DFT results

Formula, Case, Functional, Remark, Result
"OH-terminated wz-CoO(0001), 5.7 bridge-bonded OH per nm², a model for cobalt's native oxide", "reaction MoCl5 → MoCl4* + Cl*, 1.40 nm² slab cell, gas phase at 10 Pa", transition-state theory on r2SCAN+rVV10, this method missed its lab check on sticking probabilities; a higher saddle may lie on the way; a lower path may exist; its electronic state is in doubt; other bonds change too, log10 of the reverse rate constant in s⁻¹ (250 °C) 9.7
amorphous Al2O3 with 7.2 OH per nm², "reaction O-H* + WOCl4 → O-WOCl3* + HCl, 1.11 nm² cell, gas at 10 Pa", transition-state theory on optB88-vdW//r2SCAN+rVV10, r2SCAN+rVV10 missed its lab check on sticking probabilities; a higher saddle may lie on the way; one patch of a glass that a learned potential made; other bonds change too; the slab has a lower form, log10 of the reverse rate constant in s⁻¹ (250 °C) 8.0; log10 of the reaction probability per collision (250 °C) 0.0
bare Ru(0001) slab, "reaction RuCpEt(CO)2 → C9H9O2Ru* + H* (by C-H scission; RuCpEt(CO)2 = dicarbonyl(cyclopentadienyl)(ethyl)ruthenium) at a full inhibitor layer of acetic acid (bound by AcOH → C2H3O2* + ½ H2; 7.6 per nm²), less one molecule per cell,, 1.57 nm² slab cell, gas phase at 10 Pa", transition-state theory on r2SCAN+rVV10, "not checked against measurements; a product has no bond to the surface, and might desorb; other bonds change too; with estimated vibrations", log10 of the reverse rate constant in s⁻¹ (250 °C) 10.5
bare Co(0001) slab, "reaction CoCp2 → Co(C5H5)* + C5H5* (CoCp2 = bis(cyclopentadienyl)cobalt), 0.84 nm² slab cell, gas phase at 10 Pa", transition-state theory on r2SCAN+rVV10, "this method missed its lab check on sticking probabilities; from a constrained structure, not a true saddle; with estimated vibrations", log10 of the reverse rate constant in s⁻¹ (250 °C) -5.6; log10 of the reaction probability per collision (250 °C) 0.0
a-HfO2 with an OH site density of 6.7 sites/nm², "reaction [C4H9S]* + Hf(MeCp)2Me2 → Me* + [C4H9S]Hf(MeCp)2Me (Hf(MeCp)2Me2 = dimethylbis(methylcyclopentadienyl)hafnium) at a full inhibitor layer of butanethiol (bound by BuSH + OH* → C4H9S* + H2O; 3.3 per nm²), 1.19 nm² slab cell, gas phase at 10 Pa", transition-state theory on optB88-vdW//r2SCAN+rVV10, not checked against measurements; an unconfirmed saddle; in the adsorbed product the ligand only bridges to the surface; one patch of a glass that a learned potential made; with estimated vibrations, log10 of the reverse rate constant in s⁻¹ (250 °C) 11.9
bare Mo(110) slab, "reaction MoO2Cl2 → MoO2Cl* + Cl* at a full inhibitor layer of 3-hexyne (bound by hexyne → C6H9* + ½ H2; 3.3 per nm²), 1.54 nm² slab cell, gas phase at 10 Pa", transition-state theory on rev-vdW-DF2//r2SCAN+rVV10, "not checked against measurements; from a constrained structure, not a true saddle; the top may be a constrained point on the way into the layer; with estimated vibrations", log10 of the reverse rate constant in s⁻¹ (400 °C) -5.0; log10 of the reaction probability per collision (400 °C) -7.1
bare C54-TiSi2(001) slab, "reaction Ru(acac)2(CO)2 → Ru(acac)(CO)2* + acac* (with further changes of bonds; Ru(acac)2(CO)2 = bis(acetylacetonato)dicarbonylruthenium), 1.57 nm² slab cell, gas phase at 10 Pa", transition-state theory on r2SCAN+rVV10, "this method missed its lab check on sticking probabilities; a higher saddle may lie on the way; a lower, reacted state exists; crowded by its periodic images; other bonds change too; the slab has a lower form", log10 of the reverse rate constant in s⁻¹ (250 °C) 3.6
bare Cu(111) slab, "reaction [C6H4S]H* + RuO4 → [C6H4S]ORuO2(OH)* at a full inhibitor layer of benzenethiol (bound by PhSH → C6H5S* + ½ H2; 5.4 per nm²), 1.48 nm² slab cell, gas phase at 10 Pa", transition-state theory on optB88-vdW//r2SCAN+rVV10, not checked against measurements; with estimated vibrations, log10 of the reverse rate constant in s⁻¹ (250 °C) -1.7; log10 of the reaction probability per collision (250 °C) -4.4
pristine (100) surface of TiN, "reaction [C4H9S]* + WF6 → F* + [C4H9S]WF5 at a full inhibitor layer of butanethiol (bound by BuSH → C4H9S* + ½ H2; 5.6 per nm²), 1.78 nm² slab cell, gas phase at 10 Pa", transition-state theory on rev-vdW-DF2//r2SCAN+rVV10, "not checked against measurements; from a constrained structure, not a true saddle; in the adsorbed product the ligand only bridges to the surface; other bonds change too; the constraint may raise the top; the reference layer relaxed to a lower form; the top may be a constrained point on the way into the layer; with estimated vibrations", log10 of the reverse rate constant in s⁻¹ (400 °C) 8.6
bare W(110) slab, "reaction C2H3O2* → C2H3O* + O* at a full inhibitor layer of acetic acid (bound by AcOH → C2H3O2* + ½ H2; 7.4 per nm²), in-plane cell area 1.48 nm²", transition-state theory on optB88-vdW//r2SCAN+rVV10, r2SCAN+rVV10 missed its lab check on layers' densities and losses; the products may lie far above their lowest places, log10 of the reverse rate constant in s⁻¹ (250 °C) 11.7
bare Pt(111) slab, "reaction MoF6 → MoF5* + F*, 1.07 nm² slab cell, gas phase at 10 Pa", transition-state theory on r2SCAN+rVV10, this method missed its lab check on sticking probabilities; a higher saddle may lie on the way; its electronic state is in doubt, log10 of the reverse rate constant in s⁻¹ (250 °C) 11.2
"a-SiO2 with chemisorbed Mo(NMe2)3 (OH: 4.1 nm⁻², bound through O, formed from Mo(NMe2)4 + O-H* with HNMe2 released)", "reaction Mo(NMe2)3* + H2 → MoH(NMe2)2* + HNMe2, 1.45 nm² slab cell, gas phase at 10 Pa", transition-state theory on optB88-vdW//r2SCAN+rVV10, not checked against measurements; a structure isn't fully relaxed; one patch of a glass that a learned potential made; the slab has a lower form, log10 of the reverse rate constant in s⁻¹ (250 °C) 8.4; Arrhenius activation energy of desorption of the gaseous product (250 °C) 0.55 eV; log10 of the rate constant of desorption of the gaseous product in s⁻¹ (250 °C) 12.6; log10 of the reaction probability per collision (250 °C) -12.4
"4H-SiC(0001), with one H on each top Si atom", "reaction Si-H* + HfCl4 → Si-Cl* + HfHCl3, 0.98 nm² cell, gas at 10 Pa", transition-state theory on ωB97M-V//r2SCAN+rVV10, r2SCAN+rVV10 missed its lab check on sticking probabilities; on the hexagonally stacked one of this polytype's two terraces; other bonds change too, log10 of the reverse rate constant in s⁻¹ (250 °C) 7.4
a-Si3N4 slab terminated by NH2 (4.3 nm⁻²) and NH (4.3 nm⁻²), "reaction C4H11N* → C4H8 + H2N* + H* at a full inhibitor layer of butylamine (bound by BuNH2 → C4H11N*; 1.7 per nm²), in-plane cell area 1.16 nm²", transition-state theory on rev-vdW-DF2//r2SCAN+rVV10, r2SCAN+rVV10 missed its lab check on layers' densities and losses; its edge-sharing tetrahedra may be unusually reactive; one patch of a glass that a learned potential made; other bonds change too; the slab has a lower form, log10 of the reverse rate constant in s⁻¹ (250 °C) -6.0; Arrhenius activation energy of desorption of the gaseous product (250 °C) 0.33 eV; log10 of the rate constant of desorption of the gaseous product in s⁻¹ (250 °C) 12.9
Cu2O(100) with 5.6 bridging OH per nm² (a model of copper's native oxide), "reaction O-H* + Hf(OtBu)4 → O-Hf(OtBu)3* + tBuOH (Hf(OtBu)4 = tetrakis(tert-butoxo)hafnium), 1.43 nm² cell, gas at 10 Pa", transition-state theory on optB88-vdW//r2SCAN+rVV10, r2SCAN+rVV10 missed its lab check on sticking probabilities; crowded by its periodic images, log10 of the reverse rate constant in s⁻¹ (250 °C) 5.8; log10 of the reaction probability per collision (250 °C) -0.1